Calculated properties

Task: estimate the r2SCAN meta-GGA result for BeMgSe2 (No. 33).
Answer: density ρ 3.71 g/cm^3, energy relative to competing phases 39 meV per atom and E_coh per atom 3.81 eV/atom